First-principles data

r²SCAN+rVV10 gives CsCdPuTe3 (Cmcm, orthorhombic) a CBM effective mass of 4.50 m_0.